Computed values

| Formula | Symmetry | System | Theory | Remark | Result |
|---|---|---|---|---|---|
| rhombohedral CoAgS₂ | R3̄m | - | r2SCAN+rVV10 | - | crystallographic density Dx 5.66 g/cm3; E_coh per atom 3.99 eV atom⁻¹ |
| Cr2WSe5 | P3m1 | - | r2SCAN+rVV10 | the magnetic order is undecided | net magnetization 0.75 μB per atom |
| trigonal NiFe₂MnGe₂ | P3̄m1 | - | r2SCAN | - | crystallographic density Dx 8.44 g/cm3; ΔE vs. competing phases 126 meV/atom; E_coh per atom 4.24 eV atom⁻¹; total density of states (TDOS) at EF 0.52 per eV per atom |
| TiW4SiB2 | I4/mcm | (112) surface | r2SCAN | - | surface formation energy 3.19 J/m^2 |
| cubic PdLi₁₅Te₈ | F4̄3m | - | r2SCAN | - | net magnetization 0.04 μB per atom |
| Ga2TiS5 | Cmcm | - | r2SCAN+rVV10 | - | calculated minimum direct band gap 0.72 eV |
| CuGa3O6 | P-1 | - | r2SCAN | - | crystallographic density Dx 5.87 g/cm3; ΔE vs. competing phases 42 meV/atom; E_coh per atom 4.63 eV atom⁻¹ |
| hexagonal GdBaTe₂ | P6₃/mmc | - | r2SCAN | - | volume per atom 36.1 Å³ per atom |